DFT results

* gas-phase reaction SbCl3(SMe2) → SbCl3 + Me2S: a collision-limit estimate on r²SCAN-D4//PBE0-D3(BJ) (remark: not checked against measurements; at the collision or kT/h limit) log10(k∞,max/s⁻¹) at 200 °C 13.0
* a-InGaZnO (In:Ga:Zn = 3:1:1), Ga atom (bonded to 4 O; 3.53 Å from the defect) at an O vacancy (charge 0; the missing O was bonded to 3 In; nearest metals In at 1.9 Å, In at 1.9 Å, In at 2.0 Å, Ga at 3.5 Å and In at 3.8 Å): DFT-r2SCAN (remark: such values missed their lab check; a learned potential made the glass) ⁷¹Ga quadrupole coupling C_Q (eQV_zz/h) -20.8 MHz, electric-field-gradient (EFG) asymmetry η 0.33
* a-InGaO (In:Ga = 1:5), O atom (bonded to 1 In and 2 Ga at 1.85 to 2.12 Å), defect-free, quenched sample 1: DFT-r2SCAN (remark: such values missed their lab check; a learned potential made the glass) C_Q(¹⁷O) 6.27 MHz, electric-field-gradient (EFG) asymmetry η 0.18
* amorphous In-Ga-Zn oxide (In:Ga:Zn = 3:2:1), Ga atom (bonded to 5 O; 2.51 Å from the defect) at interstitial H (charge -1; as a hydroxyl; nearest metals Zn at 2.3 Å, Ga at 2.5 Å, In at 2.7 Å, In at 2.7 Å and In at 2.7 Å): DFT-r2SCAN (remark: not checked against measurements; a learned potential made the glass; it may ionize in a larger cell; metals trap two of the electrons, and in HSE06 such forms are almost never as stable as charge +1; includes a lasting rearrangement of the glass; without the cell's charged background, about 0.2 eV higher per unit of positive charge; with the core hole its sign may differ) Ga 1s BE shift (initial state only) vs. mean Ga BE of the defect-free film -0.10 eV, defect-induced initial-state shift in the Ga 1s binding energy of the same atom -0.01 eV